{"formula": "C_i near the nitrided SiO2/4H-SiC(11-20) interface", "case": "7.3 Å into 4H-SiC from interface 2, bonded to 1 C + 2 Si at charge +2 and to 1 C + 3 Si at charge -2", "xc": "r2SCAN", "remark": "one site in one model; the same calculation in HSE06 missed its lab check", "U_eff = E(q+1) + E(q−1) − 2E(q) at q = +1 [eV]": 0.58, "U_eff = E(q+1) + E(q−1) − 2E(q) at q = 0 [eV]": 1.15, "U_eff = E(q+1) + E(q−1) − 2E(q) at q = -1 [eV]": 0.16}
{"formula": "V_Ga near the interface of Al2O3 with the (110) face of In0.5Ga0.5As", "case": "depth 1.0 Å into In0.5Ga0.5As from interface 1 (top In0.5Ga0.5As(110)/Al2O3 interface), bonded to 3 As and 1 O", "xc": "HSE06", "remark": "one site in one model; includes a wider rearrangement of the stack; the carrier is trapped on other atoms nearby; not converged with the cell's size; this method missed its lab check", "U_eff = E(q+1) + E(q−1) − 2E(q) at q = -1 [eV]": 1.21, "U_eff = E(q+1) + E(q−1) − 2E(q) at q = -2 [eV]": -0.39}